Simulation summary

r2SCAN gives MoCr₅Ge₂ (P-4m2, tetragonal) a mean net atomic charge of Mo from Bader analysis of -0.02 e, a mean net atomic charge of Cr from Bader analysis of 0.35 e and a mean net atomic charge of Ge from Bader analysis of -0.87 e. r2SCAN predicts that SrCaCu₂Zn₂ (P-3m1, trigonal) has a V_zz at the Sr nucleus of -4.48 ×10²¹ V/m², a quadrupole asymmetry parameter for strontium of 0.00, a Sr NQCC (absolute value) of 33.0 MHz, a maximum strontium nuclear quadrupole resonance (NQR) frequency of 5.51 MHz, a V_zz at the Ca nucleus of -0.83 ×10²¹ V/m² and a quadrupole asymmetry parameter for calcium of 0.00. r2SCAN gives Ti2ON2 (P1) an electron DOS mass m_de of 0.99 mₑ, an electron effective density of states (Nc) at 300 K of 2.5e+19 cm^-3, an energy of the next conduction band above the lowest one of 0.57 eV, a hole effective mass of 1.6 mₑ, a DOS effective mass m*_DOS (holes) of 3.3 mₑ and a N_v at 300 K of 1.5e+20 cm^-3. r2SCAN predicts that Hf3RuCu2 (P4/mmm) has a theoretical band gap including spin-orbit coupling of 0.00 eV.